First-principles data

transition-state theory on rev-vdW-DF2//r2SCAN+rVV10 (no better than guessing on published processes) run on bare Ru(0001) versus amorphous HfO2 with 6.7 OH per nm², initial uptake of MoO2Cl2 after the inhibitor butylphosphonic acid (100 Pa; a full layer wherever it stays), precursor at 10 Pa (remark: this method missed its lab check on sticking probabilities; first steps on ideal surfaces, not a film's selectivity; one patch of a glass that a learned potential made; the limits are for a further step that takes 1 s or no time; this approach missed its lab check on selectivity; uptake on HfO2 is rough) finished: minimum log10 ratio of the uptake rate on Ru(0001) to that on HfO₂ at 250 °C = -8.0, upper limit of log10 of the uptake rate on Ru(0001) over that on HfO₂ at 250 °C = 3.9